{"formula": "isolated neutral Mo–Pb atom pair", "case": "lowest electronic state found", "xc": "scalar-relativistic r²SCAN", "highest occupied orbital eigenvalue εH at 0.9 Å [eV]": -4.61, "highest occupied orbital eigenvalue εH at 1 Å [eV]": -4.59, "highest occupied orbital eigenvalue εH at 1.1 Å [eV]": -4.55, "highest occupied orbital eigenvalue εH at 1.2 Å [eV]": -4.56, "highest occupied orbital eigenvalue εH at 1.3 Å [eV]": -4.07, "highest occupied orbital eigenvalue εH at 1.4 Å [eV]": -4.42}
{"formula": "isolated neutral Ru–Pt atom pair", "case": "lowest electronic state found", "xc": "scalar-relativistic r²SCAN", "highest occupied orbital eigenvalue εH at 1.5 Å [eV]": -3.80, "highest occupied orbital eigenvalue εH at 1.6 Å [eV]": -4.13, "highest occupied orbital eigenvalue εH at 1.8 Å [eV]": -4.57, "highest occupied orbital eigenvalue εH at 2 Å [eV]": -4.51, "highest occupied orbital eigenvalue εH at 2.2 Å [eV]": -4.55}
{"formula": "isolated neutral Sc–Co atom pair", "case": "lowest electronic state found", "xc": "scalar-relativistic r²SCAN", "highest occupied orbital eigenvalue εH at 1.1 Å [eV]": -3.72, "highest occupied orbital eigenvalue εH at 1.2 Å [eV]": -3.71, "highest occupied orbital eigenvalue εH at 1.3 Å [eV]": -3.75, "highest occupied orbital eigenvalue εH at 1.4 Å [eV]": -3.81, "highest occupied orbital eigenvalue εH at 1.5 Å [eV]": -3.91, "highest occupied orbital eigenvalue εH at 1.6 Å [eV]": -4.03}
{"formula": "isolated neutral P–Tl atom pair", "case": "lowest electronic state found", "xc": "scalar-relativistic r²SCAN", "highest occupied orbital eigenvalue εH at 1.2 Å [eV]": -6.49, "highest occupied orbital eigenvalue εH at 1.3 Å [eV]": -6.34, "highest occupied orbital eigenvalue εH at 1.4 Å [eV]": -6.21, "highest occupied orbital eigenvalue εH at 1.5 Å [eV]": -6.08, "highest occupied orbital eigenvalue εH at 1.6 Å [eV]": -5.96, "highest occupied orbital eigenvalue εH at 1.8 Å [eV]": -5.69}
{"formula": "isolated system of two neutral zinc atoms", "case": "lowest electronic state found", "xc": "scalar-relativistic r²SCAN", "highest occupied orbital eigenvalue εH at 0.6 Å [eV]": -5.39, "highest occupied orbital eigenvalue εH at 0.7 Å [eV]": -6.46, "highest occupied orbital eigenvalue εH at 0.8 Å [eV]": -6.00, "highest occupied orbital eigenvalue εH at 0.9 Å [eV]": -5.59, "highest occupied orbital eigenvalue εH at 1 Å [eV]": -5.15, "highest occupied orbital eigenvalue εH at 1.1 Å [eV]": -4.69}
{"formula": "isolated neutral K–W atom pair", "case": "lowest electronic state found", "xc": "scalar-relativistic r²SCAN", "highest occupied orbital eigenvalue εH at 1.3 Å [eV]": -3.67, "highest occupied orbital eigenvalue εH at 1.4 Å [eV]": -3.15, "highest occupied orbital eigenvalue εH at 1.5 Å [eV]": -2.78, "highest occupied orbital eigenvalue εH at 1.6 Å [eV]": -2.86, "highest occupied orbital eigenvalue εH at 1.8 Å [eV]": -3.20, "highest occupied orbital eigenvalue εH at 2 Å [eV]": -3.57}
{"formula": "an isolated pair of neutral Sc and Zr atoms", "case": "lowest electronic state found", "xc": "scalar-relativistic r²SCAN", "highest occupied orbital eigenvalue εH at 0.6 Å [eV]": -4.98, "highest occupied orbital eigenvalue εH at 0.7 Å [eV]": -4.29, "highest occupied orbital eigenvalue εH at 0.8 Å [eV]": -5.14, "highest occupied orbital eigenvalue εH at 0.9 Å [eV]": -4.51, "highest occupied orbital eigenvalue εH at 1 Å [eV]": -3.94, "highest occupied orbital eigenvalue εH at 1.1 Å [eV]": -3.73}
{"formula": "isolated neutral Mg–Fe atom pair", "case": "lowest electronic state found", "xc": "scalar-relativistic r²SCAN", "highest occupied orbital eigenvalue εH at 0.45 Å [eV]": -7.03, "highest occupied orbital eigenvalue εH at 0.5 Å [eV]": -7.25, "highest occupied orbital eigenvalue εH at 0.6 Å [eV]": -6.94, "highest occupied orbital eigenvalue εH at 0.7 Å [eV]": -6.04, "highest occupied orbital eigenvalue εH at 0.8 Å [eV]": -4.60, "highest occupied orbital eigenvalue εH at 0.9 Å [eV]": -3.30}
{"formula": "isolated neutral Ca–Sr atom pair", "case": "lowest electronic state found", "xc": "scalar-relativistic r²SCAN", "highest occupied orbital eigenvalue εH at 1.2 Å [eV]": -2.89, "highest occupied orbital eigenvalue εH at 1.3 Å [eV]": -2.77, "highest occupied orbital eigenvalue εH at 1.4 Å [eV]": -2.60, "highest occupied orbital eigenvalue εH at 1.5 Å [eV]": -2.69, "highest occupied orbital eigenvalue εH at 1.6 Å [eV]": -2.50, "highest occupied orbital eigenvalue εH at 1.8 Å [eV]": -2.10}
{"formula": "isolated neutral Na–Zn atom pair", "case": "lowest electronic state found", "xc": "scalar-relativistic r²SCAN", "highest occupied orbital eigenvalue εH at 2.8 Å [eV]": -3.01}
{"formula": "isolated neutral Hg–Tl atom pair", "case": "lowest electronic state found", "xc": "scalar-relativistic r²SCAN", "highest occupied orbital eigenvalue εH at 1.6 Å [eV]": -4.42, "highest occupied orbital eigenvalue εH at 1.8 Å [eV]": -4.01, "highest occupied orbital eigenvalue εH at 2 Å [eV]": -3.75, "highest occupied orbital eigenvalue εH at 2.2 Å [eV]": -3.56, "highest occupied orbital eigenvalue εH at 2.4 Å [eV]": -3.41, "highest occupied orbital eigenvalue εH at 2.6 Å [eV]": -3.28}
{"formula": "isolated neutral Ti–Ta atom pair", "case": "lowest electronic state found", "xc": "scalar-relativistic r²SCAN", "highest occupied orbital eigenvalue εH at 0.7 Å [eV]": -4.98, "highest occupied orbital eigenvalue εH at 0.8 Å [eV]": -5.54, "highest occupied orbital eigenvalue εH at 0.9 Å [eV]": -4.70, "highest occupied orbital eigenvalue εH at 1 Å [eV]": -4.33, "highest occupied orbital eigenvalue εH at 1.1 Å [eV]": -4.15, "highest occupied orbital eigenvalue εH at 1.2 Å [eV]": -3.84}
{"formula": "an isolated pair of neutral Na and Ga atoms", "case": "lowest electronic state found", "xc": "scalar-relativistic r²SCAN", "highest occupied orbital eigenvalue εH at 0.45 Å [eV]": -5.22, "highest occupied orbital eigenvalue εH at 0.5 Å [eV]": -4.44, "highest occupied orbital eigenvalue εH at 0.6 Å [eV]": -4.76, "highest occupied orbital eigenvalue εH at 0.7 Å [eV]": -4.42, "highest occupied orbital eigenvalue εH at 0.8 Å [eV]": -4.86, "highest occupied orbital eigenvalue εH at 0.9 Å [eV]": -4.41}
{"formula": "isolated neutral Be–Ga atom pair", "case": "lowest electronic state found", "xc": "scalar-relativistic r²SCAN", "highest occupied orbital eigenvalue εH at 1.4 Å [eV]": -5.36, "highest occupied orbital eigenvalue εH at 1.5 Å [eV]": -5.13, "highest occupied orbital eigenvalue εH at 1.6 Å [eV]": -4.94, "highest occupied orbital eigenvalue εH at 1.8 Å [eV]": -4.63, "highest occupied orbital eigenvalue εH at 2 Å [eV]": -4.31, "highest occupied orbital eigenvalue εH at 2.2 Å [eV]": -4.05}
{"formula": "isolated neutral Li–Sb atom pair", "case": "lowest electronic state found", "xc": "scalar-relativistic r²SCAN", "highest occupied orbital eigenvalue εH at 0.1 Å [eV]": -8.10, "highest occupied orbital eigenvalue εH at 0.125 Å [eV]": -8.04, "highest occupied orbital eigenvalue εH at 0.15 Å [eV]": -8.02, "highest occupied orbital eigenvalue εH at 0.2 Å [eV]": -7.60, "highest occupied orbital eigenvalue εH at 0.25 Å [eV]": -6.92, "highest occupied orbital eigenvalue εH at 0.3 Å [eV]": -6.85}
{"formula": "isolated neutral Mg–In atom pair", "case": "lowest electronic state found", "xc": "scalar-relativistic r²SCAN", "highest occupied orbital eigenvalue εH at 0.2 Å [eV]": -2.34, "highest occupied orbital eigenvalue εH at 0.25 Å [eV]": -3.05, "highest occupied orbital eigenvalue εH at 0.3 Å [eV]": -4.45, "highest occupied orbital eigenvalue εH at 0.35 Å [eV]": -6.85, "highest occupied orbital eigenvalue εH at 0.4 Å [eV]": -6.89, "highest occupied orbital eigenvalue εH at 0.45 Å [eV]": -6.36}
{"formula": "isolated neutral Y–Hf atom pair", "case": "lowest electronic state found", "xc": "scalar-relativistic r²SCAN", "highest occupied orbital eigenvalue εH at 1.4 Å [eV]": -2.73, "highest occupied orbital eigenvalue εH at 1.5 Å [eV]": -2.79, "highest occupied orbital eigenvalue εH at 1.6 Å [eV]": -2.77, "highest occupied orbital eigenvalue εH at 1.8 Å [eV]": -2.55, "highest occupied orbital eigenvalue εH at 2 Å [eV]": -2.80, "highest occupied orbital eigenvalue εH at 2.2 Å [eV]": -2.85}
{"formula": "isolated neutral Cl–Te atom pair", "case": "lowest electronic state found", "xc": "scalar-relativistic r²SCAN", "highest occupied orbital eigenvalue εH at 0.6 Å [eV]": -3.05, "highest occupied orbital eigenvalue εH at 0.7 Å [eV]": -3.73, "highest occupied orbital eigenvalue εH at 0.8 Å [eV]": -3.51, "highest occupied orbital eigenvalue εH at 0.9 Å [eV]": -3.37, "highest occupied orbital eigenvalue εH at 1 Å [eV]": -3.44, "highest occupied orbital eigenvalue εH at 1.1 Å [eV]": -3.51}
{"formula": "isolated neutral Be–Xe atom pair", "case": "lowest electronic state found", "xc": "scalar-relativistic r²SCAN", "highest occupied orbital eigenvalue εH at 1.5 Å [eV]": -3.23, "highest occupied orbital eigenvalue εH at 1.6 Å [eV]": -2.53, "highest occupied orbital eigenvalue εH at 1.8 Å [eV]": -3.31, "highest occupied orbital eigenvalue εH at 2 Å [eV]": -3.52, "highest occupied orbital eigenvalue εH at 2.2 Å [eV]": -3.85, "highest occupied orbital eigenvalue εH at 2.4 Å [eV]": -4.21}
{"formula": "an isolated pair of neutral Cl and Cr atoms", "case": "lowest electronic state found", "xc": "scalar-relativistic r²SCAN", "highest occupied orbital eigenvalue εH at 1.1 Å [eV]": -4.50, "highest occupied orbital eigenvalue εH at 1.2 Å [eV]": -4.20, "highest occupied orbital eigenvalue εH at 1.3 Å [eV]": -4.12, "highest occupied orbital eigenvalue εH at 1.4 Å [eV]": -4.11, "highest occupied orbital eigenvalue εH at 1.5 Å [eV]": -4.18, "highest occupied orbital eigenvalue εH at 1.6 Å [eV]": -4.30}
{"formula": "isolated neutral Sr–Re atom pair", "case": "lowest electronic state found", "xc": "scalar-relativistic r²SCAN", "highest occupied orbital eigenvalue εH at 2.4 Å [eV]": -3.01, "highest occupied orbital eigenvalue εH at 2.6 Å [eV]": -2.62}
{"formula": "isolated neutral Ba–Lu atom pair", "case": "lowest electronic state found", "xc": "scalar-relativistic r²SCAN", "highest occupied orbital eigenvalue εH at 0.4 Å [eV]": -3.73, "highest occupied orbital eigenvalue εH at 0.45 Å [eV]": -4.18, "highest occupied orbital eigenvalue εH at 0.5 Å [eV]": -4.46, "highest occupied orbital eigenvalue εH at 0.6 Å [eV]": -1.51, "highest occupied orbital eigenvalue εH at 0.7 Å [eV]": -2.10, "highest occupied orbital eigenvalue εH at 0.8 Å [eV]": -2.92}
{"formula": "isolated neutral Cu–Kr atom pair", "case": "lowest electronic state found", "xc": "scalar-relativistic r²SCAN", "highest occupied orbital eigenvalue εH at 2 Å [eV]": -3.94, "highest occupied orbital eigenvalue εH at 2.2 Å [eV]": -4.14, "highest occupied orbital eigenvalue εH at 2.4 Å [eV]": -4.36, "highest occupied orbital eigenvalue εH at 2.6 Å [eV]": -4.57}
{"formula": "isolated neutral Cu–Pb atom pair", "case": "lowest electronic state found", "xc": "scalar-relativistic r²SCAN", "highest occupied orbital eigenvalue εH at 1.4 Å [eV]": -5.11, "highest occupied orbital eigenvalue εH at 1.5 Å [eV]": -4.89, "highest occupied orbital eigenvalue εH at 1.6 Å [eV]": -4.58, "highest occupied orbital eigenvalue εH at 1.8 Å [eV]": -4.32, "highest occupied orbital eigenvalue εH at 2 Å [eV]": -4.17, "highest occupied orbital eigenvalue εH at 2.2 Å [eV]": -4.08}